Simulation summary

CoNiO2 (space group No. 10), -1.2% equibiaxial strain in (001)
functional: SevenNet-l3i5 (machine-learned potential)
remark: doubtful: it relaxed to a cell whose proportions differ from the given one's by over 8%
strain energy E_s: 2.437 meV per atom
mean in-plane normal stress in the tension-positive convention: -3.512 GPa

ordered InAs0.75P0.25 (space group No. 215), +1.5% uniaxial deformation along [001]
functional: CHGNet 0.3.0 (machine-learned potential)
strain energy E_s: 0.009 meV per atom
axial stress under uniaxial loading (tensile positive): 0.079 GPa